Ba2CeReO6 (space group C2/m, #12); r2SCAN+U; atomic volume 15.3 Å³ per atom